1. LaPdZnGe2 in I-4m2: SCAN+rVV10 average DOS within approximately ±0.2 eV of the Fermi level 0.239 states/eV per atom
2. Ge4C in R3m, #160: DFT (PBEsol) average DOS within approximately ±0.2 eV of the Fermi level 0.145 states/eV per atom
3. ordered Rb0.5K0.5CaAs in P4mm, #99, at the lattice parameters of RbKCa2P2: GW (G0W0@HSE06) calculated bandgap energy 2.72 eV
4. barium metaphosphate in P-31m, #162, at the lattice parameters of RaP2O6: SCAN+rVV10 calculated bandgap energy 4.86 eV